Calculated properties

We ran PBEsol on PbSi3C3Sn [Pm] (ε_biax = +2% in the (001) plane) and found that its electronic density of states near the Fermi level (within about 0.2 eV) is 0.290 states/eV per atom, its strain-induced change in total energy is 8.048 meV per atom and its mean in-plane normal stress in the tension-positive convention is 3.966 GPa.

We ran r²SCAN on NiCuTe [F-43m] (-2% biaxial strain in the (001) plane) and found that its electronic density of states near the Fermi level (within about 0.2 eV) is 0.503 states/eV per atom, its average Fermi velocity is 5.999 10⁵ m/s, its strain-induced change in total energy is 3.939 meV per atom and its mean in-plane normal stress in the tension-positive convention is -1.558 GPa.